{"compound": "Si: silicon with 2 Al and 1 As added, and 1 Si removed, in charge state +2, structure 4e5c76", "method": "DFT (r2SCAN)", "energy from the start [eV]": -0.87}